{"compound": "IrNi3Si4", "space_group": "R3", "system": "Co_Ni center, 1/12 substitution", "method": "HSE", "average DOS within approximately ±0.4 eV of the Fermi level [states/eV per atom]": 0.186}
{"compound": "Ag2Cu7", "space_group": "C2/m", "system": "neutral Va_Cu center (next to 4 Ag and 7 Cu), cell size N_atoms = 27", "method": "r²SCAN", "mean radial displacement of the defect's first coordination shell (positive outward) [Å]": -0.035, "maximum host-atom displacement [Å]": 0.083}
{"compound": "Na2Li2MgZnTe4", "space_group": "Cm", "method": "GGA-PBEsol", "volume per atom [Å³ per atom]": 26.5}
{"compound": "Ru2Pt3", "space_group": "R-3m", "system": "(10-11) surface plane, 7.0 Å thick film", "method": "v2-sregTM", "work function φ [eV]": 5.25}
{"compound": "Ti6CN3", "space_group": "P2_1/m", "system": "(100) surface plane, 8.0 Å thick film", "method": "HSE", "work function φ [eV]": 3.19}
{"compound": "Zr6FeSb2", "space_group": "P31m", "method": "GGA-PBEsol", "average DOS within approximately ±0.4 eV of the Fermi level [states/eV per atom]": 0.952}
{"compound": "Nb5In", "space_group": "P4/mmm", "method": "PET-OMAD-S (machine-learned potential)", "volume per atom [Å³ per atom]": 18.2}
{"compound": "Hf4Cu4Ge2Si2BiSb3", "space_group": "Fmm2", "method": "GGA-PBEsol", "average DOS within approximately ±0.4 eV of the Fermi level [states/eV per atom]": 0.260, "enthalpy of mixing ΔH_mix from the P-4m2 end members Hf2Cu2GeSiSb2 and Hf2Cu2GeSiBi2 [meV atom⁻¹]": 1.793}